pseudobrookite Sc₂TiO₅ | r2SCAN meta-GGA | clamped-ion dielectric permittivity ε(∞): 4.44 | phonon contribution to the static permittivity: 16.9 | refractive index n: 2.11 | n_max − n_min: 0.065 | reflectance in the transparent region below the gap: 0.127 | clamped-ion polarisability: 12.7 Å³ per formula unit
α-Ga4GeO8 in C2/m | r2SCAN meta-GGA | clamped-ion dielectric permittivity ε(∞): 3.62 | phonon contribution to the static permittivity: 6.45 | refractive index n: 1.90 | n_max − n_min: 0.073 | reflectance in the transparent region below the gap: 0.097 | clamped-ion polarisability: 15.7 Å³ per formula unit
Sr₆Fe(CN₂)₂N₃ in P2₁2₁2, No. 18 | r²SCAN and PBEsol+U | clamped-ion dielectric permittivity ε(∞): 5.41 | refractive index n: 2.33 | n_max − n_min: 0.257 | reflectance in the transparent region below the gap: 0.159 | clamped-ion polarisability: 39.9 Å³ per formula unit
Ge₂SiAs₃ in C2/m, No. 12 | HSE06 hybrid DFT | clamped-ion dielectric permittivity ε(∞): 10.9 | refractive index n: 3.30 | n_max − n_min: 0.407 | reflectance in the transparent region below the gap: 0.287 | clamped-ion polarisability: 25.7 Å³ per formula unit
CsFe(SeO₄)₂ in P3̄m1, No. 164 | r²SCAN+U and HSE06 (remark: has imaginary modes) | clamped-ion dielectric permittivity ε(∞): 2.83 | refractive index n: 1.68 | n_max − n_min: 0.083 | reflectance in the transparent region below the gap: 0.065 | clamped-ion polarisability: 19.6 Å³ per formula unit | frequency of the highest polar LO mode: 979 cm-1
FeCrV2O8 in C2/m | r²SCAN+U and HSE06 | clamped-ion dielectric permittivity ε(∞): 4.77 | phonon contribution to the static permittivity: 7.57 | refractive index n: 2.18 | n_max − n_min: 0.010 | reflectance in the transparent region below the gap: 0.138 | clamped-ion polarisability: 19.1 Å³ per formula unit
KLa₂NbO₆ in C2/m, No. 12 | r2SCAN meta-GGA | clamped-ion dielectric permittivity ε(∞): 3.88 | phonon contribution to the static permittivity: 10.7 | refractive index n: 1.97 | n_max − n_min: 0.041 | reflectance in the transparent region below the gap: 0.107 | clamped-ion polarisability: 18.5 Å³ per formula unit
Na₃RuH₇ in P4₂/mnm, No. 136 | HSE06 hybrid DFT | clamped-ion dielectric permittivity ε(∞): 3.14 | refractive index n: 1.77 | n_max − n_min: 0.023 | reflectance in the transparent region below the gap: 0.078 | clamped-ion polarisability: 11.7 Å³ per formula unit
Cu₂MnHfS₄ in I4̄2m, No. 121 | HSE06 hybrid DFT | clamped-ion dielectric permittivity ε(∞): 6.41 | refractive index n: 2.53 | n_max − n_min: 0.054 | reflectance in the transparent region below the gap: 0.188 | clamped-ion polarisability: 24.8 Å³ per formula unit
Rb₄In₂S₅ in P1̄, No. 2 | HSE06 hybrid DFT | clamped-ion dielectric permittivity ε(∞): 3.61 | refractive index n: 1.90 | n_max − n_min: 0.129 | reflectance in the transparent region below the gap: 0.096 | clamped-ion polarisability: 38.0 Å³ per formula unit
Sr₄Ni₃O₉ in P321, No. 150 | HSE06 hybrid DFT | clamped-ion dielectric permittivity ε(∞): 4.68 | refractive index n: 2.16 | n_max − n_min: 0.314 | reflectance in the transparent region below the gap: 0.135 | clamped-ion polarisability: 26.4 Å³ per formula unit
IrSiTe in P21/c | HSE06 hybrid DFT | clamped-ion dielectric permittivity ε(∞): 15.2 | refractive index n: 3.90 | n_max − n_min: 0.307 | reflectance in the transparent region below the gap: 0.350 | clamped-ion polarisability: 11.5 Å³ per formula unit